Simulation summary

1. Ga5HfZr2 [I4mm, no. 107]: PET-OMat-S (machine-learned potential) (remark: doubtful: the cell is unstable against strain in DFT) elastic constant C44 13.21 GPa, Poisson's ratio νH in the Hill approximation 0.400, longitudinal sound speed in the polycrystalline material 4.027 km/s, transverse acoustic velocity vT in polycrystalline form 1.644 km/s, elastic-constant Debye temperature TD 210.6 K
2. SnZnIn2N4 [Pm, no. 6]: DFT (PBEsol) cell volume per atom 14.5 A^3/atom
3. SnPAsO6 [P312, no. 149]: hybrid DFT (HSE06) computed min. direct gap 4.102 eV, mh* (harmonic average over directions) 0.527 mₑ, shear modulus (VRH average) 66.80 GPa, aggregate Young's modulus Y (VRH) 173.7 GPa, elastic constant C11 335.2 GPa, elastic constant C12 127.6 GPa
4. GaPd [Pm-3m, no. 221]: DFT (PBEsol) density of states within about 0.2 eV of the Fermi energy 0.329 states/eV per atom, Fermi velocity averaged over the Fermi surface 8.887 10⁵ m/s